{"compound": "c-boron monoarsenide", "system": "antimony incorporated on the boron sublattice (SbB), lowest-energy structure taken separately for each charge", "method": "hybrid DFT (HSE06)", "remark": "not checked against measurements", "elastic dipole P at charge +2, Fermi level at the valence band maximum, with P_ij = P δ_ij (positive for expansion of the host) [eV]": 22.9}
{"compound": "3C-SiC", "space_group": "F-43m", "system": "vanadium (V, which isn't a vacancy) on Si's site, in its lowest form at each charge", "method": "hybrid DFT (HSE06)", "remark": "not checked against measurements", "elastic dipole P at charge +1, Fermi level at the valence band maximum, with P_ij = P δ_ij (positive for expansion of the host) [eV]": 2.5}
{"compound": "cubic indium monophosphide", "space_group": "F-43m", "system": "interstitial gallium (Ga_i), in the lowest-energy configuration along its migration path", "method": "DFT (PBEsol)", "remark": "the same calculation in r2SCAN missed its lab check", "elastic dipole P at charge +1, Fermi level at the valence band maximum, with P_ij = P δ_ij (positive for expansion of the host) [eV]": 8.9}
{"compound": "CaF2", "space_group": "Fm-3m", "system": "interstitial He, in the lowest form on its migration path", "method": "hybrid DFT (HSE06)", "remark": "not checked against measurements", "isotropic elastic dipole in charge state 0 (positive for lattice expansion) [eV]": 1.4}
{"compound": "bcc elemental tantalum", "system": "substitutional phosphorus (PTa)", "method": "RPBE", "remark": "the same calculation in PBEsol missed its lab check", "principal value of the isotropic elastic dipole tensor, P (positive = expansive) [eV]": -6.8}
{"compound": "cubic tantalum(IV) carbide", "system": "rhenium incorporated on the tantalum sublattice (ReTa)", "method": "RPBE", "remark": "not checked against measurements", "principal value of the isotropic elastic dipole tensor, P (positive = expansive) [eV]": -4.0}
{"compound": "cubic zinc monosulfide", "system": "interstitial chromium (Cr_i), in the lowest-energy configuration along its migration path", "method": "DFT (PBEsol)", "remark": "not checked against measurements", "elastic dipole P at charge +1, Fermi level at the valence band maximum, with P_ij = P δ_ij (positive for expansion of the host) [eV]": 7.3}
{"compound": "zinc-blende GaAs", "space_group": "F-43m", "system": "W on Ga's site, in its lowest form at each charge", "method": "hybrid DFT (HSE06)", "elastic dipole P at charge -1, Fermi level at the valence band maximum, with P_ij = P δ_ij (positive for expansion of the host) [eV]": 1.1}
{"compound": "zinc-blende ZnSe", "system": "indium incorporated on the zinc sublattice (InZn), lowest-energy structure taken separately for each charge", "method": "DD-r2SCAN", "remark": "not checked against measurements", "elastic dipole P at charge +1, Fermi level at the valence band maximum, with P_ij = P δ_ij (positive for expansion of the host) [eV]": 5.9}
{"compound": "zinc-blende Si0.5Ge0.5", "system": "rhenium incorporated on the silicon sublattice (ReSi), ordered phase of the alloy, minimum-energy defect configuration at each q", "method": "DFT (r2SCAN)", "remark": "not checked against measurements", "elastic dipole P at charge +1, Fermi level at the valence band maximum, with P_ij = P δ_ij (positive for expansion of the host) [eV]": 2.6}
{"compound": "α-germanium", "system": "substitutional mercury (HgGe), lowest-energy structure taken separately for each charge", "method": "DFT (r2SCAN)", "elastic dipole P at charge -2, Fermi level at the valence band maximum, with P_ij = P δ_ij (positive for expansion of the host) [eV]": 5.4}
{"compound": "fcc cobalt metal", "system": "substitutional yttrium (YCo)", "method": "RPBE", "remark": "this method missed its lab check", "principal value of the isotropic elastic dipole tensor, P (positive = expansive) [eV]": 17.5}
{"compound": "zinc-blende gallium(III) antimonide", "system": "vanadium incorporated on the gallium sublattice, lowest-energy structure taken separately for each charge", "method": "hybrid DFT (HSE06)", "remark": "not checked against measurements", "isotropic elastic dipole in charge state 0 (positive for lattice expansion) [eV]": 1.1}
{"compound": "ZnTe", "space_group": "F-43m", "system": "Ge on Zn's site, in its lowest form at each charge", "method": "DFT (r2SCAN)", "remark": "not checked against measurements", "elastic dipole P at charge +2, Fermi level at the valence band maximum, with P_ij = P δ_ij (positive for expansion of the host) [eV]": 4.8}
{"compound": "zinc-blende cadmium(II) telluride", "space_group": "F-43m", "system": "yttrium incorporated on the cadmium sublattice (YCd), lowest-energy structure taken separately for each charge", "method": "DFT (r2SCAN)", "remark": "not checked against measurements", "elastic dipole P at charge +1, Fermi level at the valence band maximum, with P_ij = P δ_ij (positive for expansion of the host) [eV]": 4.9}